Crystal  Space group  Case  measured  Method  Remark  Result
Ba2CaIn2Sb4  C2/m  (010) surface, 10.2 Å film  -  GGA-PBEsol  -  specific surface energy 0.6 J/m2
Mn2TiSe4  P-1  -  -  HSE06  -  calculated E_gap 0.0 eV
silver manganese tin sulfide Ag2MnSnS4  I-4  substitutional lead on the tin site, 1 in 4  undoped Ag2MnSnS4 (monoclinic): band gap 2.0 eV  r2SCAN+rVV10  -  calculated largest energy gap near the Fermi level 0.560 eV; calculated HOMO-LUMO gap 0.560 eV
2H-WSe2  P63/mmc  Ni substituting for W, 1 in 18  -  HSE06+D3(BJ)  -  substitution energy E_sub 3.8 eV
pyrite-type MgSe2  -  -  -  HSE06@PBE  -  calculated largest energy gap near the Fermi level 2.591 eV; calculated HOMO-LUMO gap 2.591 eV
calcium platinum oxide CaPt2O4  P4_2/mmc  -  -  GGA-PBEsol  -  electronic density of states near the Fermi level (within about 0.4 eV) 0.609 states/eV per atom
intermetallic Ir3PtGa4  P4/mmm  neutral gallium antisite on the iridium site (next to 8 Ga, 5 Ir and 1 Pt), 32-atom cell  -  GGA-PBEsol  -  electronic density of states near the Fermi level (within about 0.4 eV) 0.312 states/eV per atom
Ta4Se9S3  Pm  -  -  r2SCAN+D3(BJ)  -  volume 21 A^3/atom
molybdenum tungsten antimonide MoWSb3  Cm  -  -  GGA-PBEsol  -  formation energy per atom 0.1 eV atom⁻¹
CdZnO2  Pna21  (010) surface, 13.7 Å film  -  r2SCAN+D3(BJ)-ATM  -  specific surface energy 1.2 J/m2
yttrium platinum silicide Y2Pt6Si  R-3m  -  -  r2SCAN+SOC  doubtful: it includes the strain energy of another functional's geometry  formation energy per atom -1.1 eV atom⁻¹
tungsten boride WB2  R-3m  -  -  r²SCAN  -  a 3.008 angstrom; cell length c 20.96 angstrom
intermetallic LaYMg6  P4/mmm  -  -  HSE12  -  volume 25 A^3/atom
γ-MoC  P-6m2  Bi substituting for Mo, 1 in 18  -  r²SCAN  -  electronic density of states near the Fermi level (within about 0.4 eV) 0.256 states/eV per atom
magnesium vanadium oxide Mg2V2O7  C2/m  (110) face, 15.1 Å film  -  HISS  -  calculated E_gap 5.1 eV
NbTe5  Cmcm  Sb substituting for Nb, 1 in 6  -  HSE06+D3(BJ)  -  substitution energy E_sub 2.4 eV